Calculated properties

compound  space group  case  theory  remark  result
GeSi5  P-3m1  -1% uniaxial strain along [0001]  PBEsol  doubtful: the gap is so narrow that the bands may be inverted  electron effective mass 0.27 m_e
Fe6CoPd2Ni3  P4mm  -  PET-OMat-S (machine-learned potential)  -  lowest Γ-point phonon frequency excluding acoustic modes (imaginary reported as negative) 52.12 cm-1
CsZnP  P-6m2  -  r2SCAN  doubtful  orientationally averaged effective hole mass (harmonic average) 0.259 m_e
TiTe5  Cmmm  -  HSE03  -  maximum local spin moment 1.085 μB